DFT results

We ran PBEsol on the band of the symmetric Si-C stretch of CH3 bonded to Si (mixed with the skeletal bend at Si bonded to two C, N and O; one mode per cell) at the reacting site after the step O-H* + SiMe2(NMe2)2 → O-SiMe2(NMe2)* + HNMe2 on hydroxyl-terminated α-Al2O3(0001) (15.3 μ-OH/nm²) (lateral cell size 1.4 nm²) (remark: the product may have lower forms) and found that its mean length of the bonds involved in the stretch is 1.877 angstrom. When SiH3SiHSiH3 adsorbed on Si-terminated MnP-type RhSi(011) (axes b < a < c) is calculated with r²SCAN+rVV10//rev-vdW-DF2 (remark: the same calculation in rev-vdW-DF2 missed its lab check; an adsorbate has partly split), the E_f (vs. SiH4(g), H2(g)) is -2.05 eV. When a Si_{i} center in diamond cubic elemental silicon in Fd-3m, no. 227 (charge +1, spin 1/2, about C3v symmetry, nucleus: Si with 5 Si at 2.35 to 2.47 Å, 2.41 Å from the atom with the most spin, mean of 3 alike) is calculated with HSE06 (remark: this charge is never the stable one; the isotropic part lacks core polarization), the isotropic hyperfine constant a(²⁹Si) is -42.1 MHz and the anisotropic part b of the silicon-29 hyperfine interaction (where A∥ = a + 2b) is -3.26 MHz. We ran HSE06 on polar Pca2₁ ZrO2 with cation-site fractions of 12.5% In and 12.5% Nb (zero stress, one Zr24In4Nb4O64 special quasirandom structure (SQS)) (remark: not checked against measurements) and found that its a-axis lattice parameter is 5.290 angstrom, its cell length b is 5.038 angstrom and its unit-cell dimension along the c axis is 5.082 angstrom. We ran r²SCAN ΔSCF on r²SCAN+rVV10 geometries on a C atom (in a molecule with no bond to the surface; bonded to 3 H and Ga; C-Ga 1.98 Å; one of 2 alike) of intact adsorbed GaMe3 on amorphous SiO2 with a surface OH density of 4.1 nm⁻² (surface concentration Γ = 0.69 nm⁻²) (remark: its lab check passed, but had no case like this; one small patch, and a learned potential made the glass; the surface is metastable, as it has a lower form) and found that its carbon 1s ionisation energy referred to the adsorbate-free surface's vacuum level after calibration against a single measured line is 289.11 eV. When Si3H8(a) → SiH3SiH2SiH2(a) + H(a) on Si-terminated t-MoSi2(112) predosed to a coverage of 12.1 O atoms/nm² (simulation cell of 1.24 nm² in the surface plane) is calculated with harmonic transition-state theory on rev-vdW-DF2 (remark: this method missed its lab check on clean surfaces' barriers; the layer has a lower arrangement that the search missed; the surface itself rearranges; may include a further rebuilding of the surface; any barrier to entering the layer is left out; the saddle is mainly another motion than the bond's breaking), the log10 of the probability of reaction per impinging gas molecule at 300 °C, provided the layer does not block it is -5.7. When an N atom (bonded to 6 Ti at 2.04 to 2.10 Å; 3.0 Å from the defect's centre; 1.1 Å into the electrode from the electrode's outer plane that the polarization points towards) at O on N's site (1.1 Å into the electrode from the electrode's outer plane that the polarization points towards) in a stack of TiN(111)/orthorhombic Hf0.5Zr0.5O2/TiN(111) stack with 5.6 additional O atoms per nm² is calculated with LAK ΔSCF on r²SCAN geometries (remark: atoms' shifts narrowly missed their lab check; one small model of the interface; the oxide has a head-to-head domain wall), the N 1s binding energy shift with respect to the same atom without the defect is 0.21 eV. When gaseous ZnI2 (at 10 Pa with 100 Pa N2 as the bath gas) is calculated with unimolecular rate theory on ωB97M-V//PBE0-D3(BJ) (remark: this method missed its lab check on main-group rates), the log10 of an upper bound on the summed rates of all one-step unimolecular decomposition channels in s⁻¹ at 100 °C is -30.1, the log10 of an upper bound on the summed rates of all one-step unimolecular decomposition channels in s⁻¹ at 200 °C is -21.5, the log10 of an upper bound on the summed rates of all one-step unimolecular decomposition channels in s⁻¹ at 300 °C is -16.0 and the log10 of an upper bound on the summed rates of all one-step unimolecular decomposition channels in s⁻¹ at 400 °C is -12.2. We ran PBEsol + a wind-force scattering model on the jump of one host Lu atom into a neighboring Lu vacancy in Al3Lu in Pm-3m (4.16 Å jump with fractional vector 1, 0, 0) (remark: the same calculation in r2SCAN missed its lab check; another atom leaves its site on the way; its sign is often wrong in transition metals) and found that its electron-wind coefficient K = Z*_wind ρ for current along the jump (negative for a push along the electron flow) is -232 μΩ-cm. When isolated Cr atom on a suspended pristine 1T-ZrS2 monolayer is calculated with r²SCAN+rVV10 (remark: this method missed its lab check), the −ΔE_ads at the most stable site, relative to the free atom is 2.77 eV and the ΔE at the most stable site vs. bulk Cr is 0.98 eV. When the gas-phase dissociation ZnMe(OH) → Zn(OH) + CH3 is calculated with B2GP-PLYP-D3(BJ)//ωB97X-D3(BJ) (remark: not checked against measurements), the bond strength (BDE, 0 K) is 3.16 eV. We ran transition-state theory on optB88-vdW//r²SCAN+rVV10 on tetrakis(dimethylamido)hafnium adsorbed on a full inhibitor layer of N,N-dimethylaniline (bound by PhNMe2 → C8H10N* + ½ H2; 2.0 per nm²), less one molecule per cell, on pristine W(110) (lateral cell area: 1.48 nm²) (remark: not checked against measurements; with estimated vibrations) and found that its decadic logarithm of the molecular desorption rate constant in s⁻¹ at 150 °C is 11.8. When randomly distributed H_N substitutional defects in titanium(III) nitride in Fm-3m, no. 225 (defect-to-lattice-site ratio 5.8:100, corresponding to 12% of the nitrogen positions) is calculated with PBEsol, the g(EF), electronic density of states per atom at the Fermi level is 0.40 states/(eV atom). When Ru(acac)2(CO) adsorbed on Ru(10-11) (acac: acetylacetonate) is calculated with rev-vdW-DF2 (remark: some starts fell apart, so it may be short-lived), the net Bader charge of the adsorbate is -1.58 e, the Δφ on adsorption at 1.59 nm² per adsorbate is -0.93 eV and the highest adsorbate normal-mode frequency (harmonic approximation) is 3046 cm^-1. When a V_{O} center in monoclinic zirconium(IV) oxide (O sublattice position coordinated by 3 Zr atoms, mean separation 2.09 Å, total spin magnetization 0 μB (charge state +2), 1 μB (charge state +1)) is calculated with HISS, the generalized coordinate change ΔQ, charge states +2/+1 is 2.63 amu^½ Å and the max. atomic displacement, +2/+1 is 0.21 angstrom. When an H atom (neighbours In at 1.86 Å (which has 4 O), In at 2.02 Å (5 O); nearest O at 2.77 and 2.82 Å) at an O vacancy holding one H (charge 0; as H on metal; the missing O was bonded to 2 In and 1 Ga; nearest metals Ga at 1.8 Å, In at 2.2 Å, In at 2.4 Å, Ga at 3.3 Å and Zn at 3.3 Å) in low-density non-crystalline InGaZnO4 (mass density 4.75 g/cm³) is calculated with LAK on r²SCAN geometries (remark: a learned potential made the glass; it may ionize in a larger cell; this form is never the stable one in HSE06), the Ns↑ − Ns↓ in the atom's PAW sphere is 0.013 electrons.